{"compound": "Zn-for-Al substitution at the Σ5 (310)[001] symmetric tilt grain boundary in RhAl of CsCl type", "system": "solute coverage of one atom per 0.84 nm²", "method": "PBEsol", "remark": "not checked against measurements", "segregation energy from a substitutional site in bulk RhAl (negative if bound) (most stable site) [eV]": -0.13}
{"compound": "RhAl(110)/SiO2(0001) coincidence interface (α-quartz, O-terminated), Ru on Rh site", "system": "one impurity atom per 1.25 nm², near-coincidence match of 10:6 surface cells, in-plane rotation 0°, misfit accommodated by straining SiO2 0.9% and -1.1%", "method": "PBEsol", "remark": "not checked against measurements; an idealized interface, with no sites tried inside the SiO2; the partner has distorted", "segregation energy from a substitutional site in bulk RhAl (negative if bound) (most stable site) [eV]": 0.51}